Formula  Symmetry  Functional  VB1–VB2 splitting [eV]
SrSHI  P63mc  r2SCAN+rVV10  0.00
LaAuO2  Immm  r2SCAN  0.63
Cs3Au2Br  Immm  r2SCAN  0.10
Sn2PaK3Te6  C2/m  r2SCAN+rVV10  0.42
TaK3Po2Se2  Fmm2  r2SCAN+rVV10  0.30
Cs2HfCl5F  I4mm  r2SCAN+rVV10  0.02
Mg2LiRb3Cl8  P-3m1  r2SCAN+rVV10  0.04
CdSrNa2F6  P21/c  r2SCAN  0.00
C9H8N4  P21  r2SCAN+rVV10  0.00
Rb4TlLa3O8  R-3m  r2SCAN  0.00
Rh3CoNa4O8  R-3m  r2SCAN+U  0.12
Ag2SeF6  C2/m  r2SCAN  0.62
WCs2Br4F2  I4/mmm  r2SCAN+U+rVV10  1.48
Hg2Fr3Cl2F5  I4/mmm  r2SCAN+rVV10  0.35
K4Pd(PO4)2  C2/m  r2SCAN  0.08
SrS3  Aea2  r2SCAN+rVV10  0.97
InSbTe3  R3m  r2SCAN+rVV10  0.62
Li2CuN  Pnma  r2SCAN  0.00
C8H16Cl2O2Pt  C2/c  r2SCAN+rVV10  0.00
C15H15BrN2O3  P-1  r2SCAN+rVV10  0.02
C20H8N2S4  P21  r2SCAN+rVV10  0.00
C34H26  P-1  r2SCAN+rVV10  0.96
Ba2Li2AsP  P-6m2  r2SCAN+rVV10  0.00
C3H10NBr  P21/m  r2SCAN+rVV10  0.00
C14H6CrO6S  P-1  r2SCAN+rVV10  0.01
FrTlS4  P1  r2SCAN+rVV10  0.28
Sn5F12  P21/c  r2SCAN  0.00
Pb3Na6P4S16  R3m  r2SCAN  0.00
Rb2Ca2Si3O9  Pc  r2SCAN  0.00
PdPbTeO6  P-31c  r2SCAN  0.18
Al2SeS2  I41md  r2SCAN+rVV10  0.02
VIrPdO6  P-31c  r2SCAN  0.00